Simulation summary

| formula | symmetry | theory | volume [Å³ per atom] |
|---|---|---|---|
| L10 PtNi | P4/mmm | MACE-MPA-0 (machine-learned potential) | 13.4 |